Our DFT code (r2SCAN) gives 4H-SiC, doped with 10^17 cm⁻³ Al, grown at 1600 °C with anion share 0.7 a decimal logarithm of the hole number density per cubic centimetre of 16.73 and a thermodynamic supersaturation of -1.74 eV.
r2SCAN predicts that interstitial H in Dy2Ru3Ge5 (space group P4/mnc) (remark: 4f moments left out) has a H binding energy (one added atom) of -0.20 eV, a relaxation volume of one H interstitial of 4.3 Å3 and a Δμ_tot of the cell upon incorporation of a single H atom of 0.00 Bohr magnetons.
r2SCAN+rVV10 predicts that ZnO (space group P4/nmm) has a formation enthalpy of -1.33 eV per atom. Measurements on ZnO (hexagonal, P63mc) find a formation enthalpy of -350.5 kJ/mol (298 K).
r2SCAN predicts that the (10-1) face of Ir3YB2 (space group C2/m) has a γ_surf of 1.63 J/m^2.
optB86b-vdW predicts that 1T-NbS2 (space group P-3m1) has a magnetic moment of 0.00 μB per atom.
PBEsol gives ThPtZn (space group Pnma) a magnetic moment of 0.00 μB per atom.
PBE gives the (100) face of TcNb (space group Pm-3m) an E_vac − EF of 3.36 eV.
r2SCAN predicts that NbInCu2Se4 (space group Ama2) has a formation enthalpy of -0.58 eV per atom.
r2SCAN gives SrNpN2 (space group R-3m) a max. atomic moment of 2.71 Bohr magnetons, a magnetization of 0.53 T, a Fermi-level spin polarization magnitude of 100 % and a min(E_non-FM) − EFM of 6 meV per magnetic atom.
r2SCAN+rVV10 gives Bi2Ba4Te (space group I-42d) an atomic volume of 41.9 Å3/atom.
PET-MAD, on a structure that it relaxed and DFT didn't predicts that the (11-21) face of NiMoP (space group P-62m) has a carbon adatom adsorption energy Ead predicted by an ML potential on its own relaxed structure of 1.37 eV, an oxygen adatom adsorption energy Ead predicted by an ML potential on its own relaxed structure of -1.38 eV and a ΔE_ads(C*) − ΔE_ads(O*) (MLFF energies, MLFF-optimised structures) of 2.75 eV.
PBE gives the (111) surface of LiPt2Al (space group Fm-3m) a γ_surf of 1.38 J/m^2.
PBE predicts that the (001) face of Al2Ba (space group P4/nmm) has an E_vac − EF of 2.13 eV.
r2SCAN+D4 gives AuSe (space group C2/m) a calculated min. direct gap of 1.43 eV.
HSE06, with the vacuum from r2SCAN+rVV10 gives the (100) face of SnPdF8 (space group C2) a HSE06 depth of the valence band maximum below the vacuum level of 11.63 eV and an EA (HSE06) of 8.78 eV.
PBE predicts that the (001) face of Th2KTe6 (space group Amm2) (same facet, different termination) has a γ_surf of 0.33 J/m^2.
r2SCAN+rVV10 gives BaAsS3 (space group P2_1/c) a magnetic moment of 0.00 μB per atom.
r2SCAN gives Cu3Pt (space group Pm-3m) a D_calc of 12.81 g cm⁻³, a signed distance to the hull of all other phases (positive above) of -21 meV per atom, a crystal binding energy relative to isolated atoms of 4.50 eV per atom and a density of states at the Fermi energy of 0.39 per eV per atom.
PBEsol predicts that a two-thirds H-terminated, one-third F-terminated Si(111) surface held at −3% strain (remark: counted from the hydrogen-terminated face) has an induced surface stress of -0.0386 N/m.
r2SCAN+rVV10 predicts that NiBaTeO6 (space group P312) has a formation enthalpy of -1.69 eV per atom.
RPBE gives the (10-14) face of PbAc2Te (space group R-3m) a RPBE adsorption energy of H of 0.15 eV, a RPBE adsorption energy of CO of -0.52 eV and an energy of adsorption of H minus that of CO using the Hammer–Hansen–Nørskov revised PBE (RPBE) functional of 0.67 eV.
the learned potential PET-MAD (on structures that it relaxed and DFT didn't) predicts that AlNaF4 (space group Cmcm) (ion: Na, by: vacancy) has a vacancy-mediated Na migration barrier (MLIP) of 0.28 eV and an activation energy for sodium migration in all three dimensions by the vacancy mechanism, from a machine-learned interatomic potential of 3.32 eV.
r2SCAN gives MgSiO3 (space group P-1) a D_calc of 3.10 g cm⁻³ and a crystal binding energy relative to isolated atoms of 6.01 eV per atom. Experimentally, MgSiO3 (phase not stated) has a density of 3.19 g/cm³ (monoclinic).
r2SCAN+rVV10 predicts that BeZnS2 (space group P3m1) has an atomic volume of 16.8 Å3/atom.
HSE06 gives ZrNa2O3 (space group C2/m) a calculated electronic band gap of 6.10 eV.
r2SCAN+U gives Mn2BiO6 (space group P-31m) a D_calc of 6.87 g cm⁻³.
PET-MAD, on structures that it relaxed and DFT didn't predicts that the (131) face of NiTbSi3 (space group Cmmm) (remark: on (131), nearest to Si) has a CO dissociation final-state energy EFS (adjacent fragments, ML potential energies and geometries) of -1.44 eV.
r2SCAN predicts that the (0001) face of Ga3Mg4B6 (space group R-3m) has a γ_surf of 0.67 J/m^2.
VASP (PBEsol with hybrid band edges) predicts that SnSe grown at 300 °C (anion share 1) with Na at a doping level of 10^18.41 cm⁻³ (remark: an upper limit) has a common logarithm of the compensating charge per cubic centimetre of 12.
r2SCAN predicts that IrThGe2 (space group Immm) has an atomic volume of 20.0 Å3/atom.
r2SCAN+D4 predicts that the (001) face of Li4OI2 (space group I4/mmm) has a γ_surf of 0.10 J/m^2.
r2SCAN gives Os4Mg10SiH24 (space group I4/m) an atomic volume of 9.2 Å3/atom.